Relaxed structures from a DFT study of S on N's site next to a vacancy of Al in AlN (P63mc)

They can include metastable forms, forms that only their symmetry keeps from distorting, and reference structures, such as a clean host or a free molecule. Many lattices were held, and may come from another functional. Learned potentials proposed many of the starting structures, and made any amorphous part.

A supercell with the defect (79 Al, 79 N and 1 S atoms, net moment 2 μB), relaxed in HSE06:
159
Lattice="-12.4285 0 0 6.2142 -5.3817 9.9579 -1.5536 13.4542 0" pbc="T T T"
Al -12.428 1.802 0.016
Al -6.217 1.794 0.007
Al -3.109 1.807 0.022
Al -4.663 4.487 0.002
Al -1.553 4.484 0.002
Al -3.106 7.17 0.004
Al -4.668 9.86 0.012
Al -1.548 9.862 0.015
Al -12.423 12.554 0.015
Al -9.325 12.557 0.008
Al -6.222 12.556 0.016
N -9.279 7.198 1.805
N -10.868 -0.895 1.913
N -7.769 -0.904 1.908
N -4.668 -0.891 1.915
N -1.556 -0.894 1.863
N -9.316 1.788 1.898
N -6.219 1.794 1.906
N -3.115 1.806 1.919
N 0.011 1.804 1.916
N -10.862 4.474 1.866
N -7.771 4.473 1.87
N -4.663 4.487 1.905
N -1.545 4.489 1.907
N -6.202 7.178 1.875
N -3.101 7.169 1.905
N -0.002 7.184 1.867
N -10.885 9.865 1.874
N -7.757 9.871 1.88
N -4.662 9.857 1.912
N -1.556 9.857 1.911
Al -10.844 6.294 2.269
Al -7.761 6.277 2.408
Al -9.319 8.973 2.412
Al -10.871 0.895 2.491
Al -7.766 0.889 2.491
Al -4.663 0.9 2.493
Al -1.554 0.89 2.463
Al -9.314 3.578 2.479
Al -6.218 3.587 2.487
Al -3.105 3.595 2.495
Al 0.011 3.594 2.487
Al -4.661 6.281 2.487
Al -1.543 6.283 2.485
Al -6.216 8.966 2.482
Al -3.109 8.966 2.491
Al -0.002 8.975 2.485
Al -10.877 11.654 2.492
Al -7.766 11.656 2.492
Al -4.653 11.666 2.464
Al -1.566 11.668 2.462
N -7.551 6.145 4.283
N -9.329 9.222 4.287
N -9.332 -1.79 4.393
N -6.207 -1.795 4.394
N -3.108 -1.794 4.379
N -0.012 -1.78 4.375
N -7.758 0.877 4.392
N -4.657 0.899 4.395
N -1.558 0.9 4.377
N 1.554 0.895 4.392
N -9.304 3.534 4.383
N -6.21 3.572 4.39
N -3.099 3.601 4.397
N 0.012 3.591 4.392
N -4.657 6.282 4.388
N -1.546 6.292 4.391
N -6.216 8.967 4.388
N -3.115 8.969 4.393
N -0.036 9.007 4.389
S -10.504 6.492 4.483
Al -7.767 -0.914 4.982
Al -4.654 -0.895 4.972
Al -1.561 -0.892 4.963
Al 1.541 -0.896 4.973
Al -9.309 1.754 4.984
Al -6.211 1.78 4.98
Al -3.104 1.8 4.969
Al -0.006 1.782 4.967
Al -7.775 4.43 5.009
Al -4.664 4.487 4.976
Al -1.542 4.494 4.984
Al -6.186 7.203 5.016
Al -3.115 7.18 4.983
Al -7.729 9.876 5.016
Al -4.663 9.871 4.973
Al -1.583 9.897 4.977
Al 1.503 9.884 5.017
Al 1.587 4.346 5.054
Al -0.102 7.272 5.059
N -6.213 -3.587 6.893
N -3.113 -3.596 6.874
N -0.005 -3.587 6.88
N 3.098 -3.587 6.896
N -7.77 -0.903 6.88
N -4.661 -0.899 6.876
N -1.555 -0.903 6.865
N 1.551 -0.899 6.875
N -6.215 1.79 6.881
N -3.105 1.795 6.876
N 0.001 1.791 6.867
N 3.11 1.789 6.882
N -7.773 4.478 6.887
N -4.666 4.488 6.873
N -1.549 4.49 6.879
N 1.551 4.458 6.917
N -6.214 7.175 6.891
N -3.111 7.173 6.879
N -0.026 7.185 6.921
N 3.113 7.181 7.194
Al -1.548 0.889 7.444
Al -3.108 3.597 7.447
Al -6.218 -1.798 7.469
Al -3.106 -1.802 7.452
Al -0.001 -1.794 7.464
Al 3.104 -1.794 7.478
Al -7.769 0.889 7.466
Al -4.66 0.894 7.456
Al 1.554 0.893 7.463
Al -6.218 3.59 7.463
Al -0.008 3.579 7.481
Al 3.113 3.582 7.499
Al -7.787 6.288 7.499
Al -4.665 6.281 7.474
Al -1.565 6.279 7.492
Al 1.571 6.289 7.492
Al -6.222 8.964 7.486
Al -3.111 8.968 7.469
Al -0.003 8.978 7.502
Al 3.105 8.951 7.503
N -3.102 -1.804 9.349
N -1.539 0.885 9.339
N -3.106 3.605 9.342
N -4.662 -4.485 9.381
N -1.553 -4.487 9.37
N 1.552 -4.479 9.392
N 4.657 -4.431 9.418
N -6.214 -1.788 9.366
N 0.004 -1.797 9.363
N 3.103 -1.783 9.377
N -4.656 0.896 9.367
N 1.558 0.895 9.362
N 4.658 0.893 9.364
N -6.214 3.585 9.356
N -0.007 3.578 9.369
N 3.109 3.582 9.389
N -7.726 6.252 9.414
N -4.655 6.284 9.368
N -1.564 6.283 9.38
N 1.509 6.253 9.409
Al -4.654 -0.914 9.922
Al -1.552 -0.908 9.933
Al -6.225 1.801 9.923
Al -3.081 1.808 9.88
Al 0.008 1.791 9.94
Al -4.667 4.49 9.937
Al -1.549 4.491 9.946
Al 3.106 7.177 9.852
Al -3.106 -3.594 9.957
